Calculated properties

LiZn4AuSi4F30 (P-1), (120) surface; HSE06, as a correction to r2SCAN; HSE06 ionization potential 11.78 eV; electron affinity χ calculated with HSE06 8.16 eV
trigonal Ti12Zn8N9 (P-3); DFT-r2SCAN; theoretical density 6.00 g/cm³; energy relative to the most stable decomposition products 29 meV per atom; cohesive energy per atom 5.11 eV per atom; electronic DOS g(EF) 0.31 per eV per atom
monoclinic Be8Se9 (C2); DFT-HSE06; theoretical smallest valence-to-conduction band separation at the same k-point 3.15 eV
trigonal Ta3Lu2Ba6TlO18 (P-3); DFT-r2SCAN; magnetization M 0.00 μB/atom
orthorhombic ordered Cs0.5K0.5Au (Pmmn); r2SCAN+rVV10; E_form -0.28 eV per atom
monoclinic ordered Hf0.5Ti0.5O2 (P2_1/c); DFT-HSE06; theoretical bandgap 4.62 eV [experiment: Hf0.5Ti0.5O2 (orthorhombic, Pbcn): optical gap 3.42 eV (film, annealed, indirect allowed transition, XPS Hf:Ti 0.38:0.62, optical absorption)]
tetragonal Ga4Zn2La(112) surface (P-4m2); DFT-PBEsol; electron work function 3.63 eV
orthorhombic Al2AgF7 (Imma); DFT-r2SCAN; G 48 GPa; modulus of elasticity in tension 114 GPa